First-principles data

compound & case & method & remark & result \\
\hline
amorphous InGaZnO_x (In/Ga/Zn molar ratio 1/1/2) & O atom (bonded to 4 Zn; 3.06 Å from the defect) at an O vacancy holding one H (charge +1; as H on metal; the missing O was bonded to 2 Ga and 1 Zn; nearest metals Ga at 1.7 Å, Zn at 2.1 Å, Ga at 2.4 Å, Zn at 3.5 Å and Zn at 3.6 Å) & LAK on r2SCAN geometries & such values missed their lab check; a learned potential made the glass & C_Q (e²qQ/h) of ¹⁷O 1.98 MHz \\
beta-silicon nitride & nearest-neighbor B_Si–C_Si pair, spin state with total moment 2 μB for defect charge +1 and 1 μB for defect charge 0, metastable form of the defect at charge 0 & HISS & such values missed their lab check & reorganisation energy λ for q = +1, starting at the q = 0 equilibrium geometry 1.08 eV; Huang–Rhys factor in charge state +1, starting from the geometry of charge state 0 17; effective phonon energy ħΩ in charge state +1, along the +1/0 configuration coordinate 59 meV; reorganisation energy λ for q = 0, starting at the q = +1 equilibrium geometry 1.22 eV; Huang–Rhys factor in charge state 0, starting from the geometry of charge state +1 17; effective phonon energy ħΩ in charge state 0, along the +1/0 configuration coordinate 65 meV \\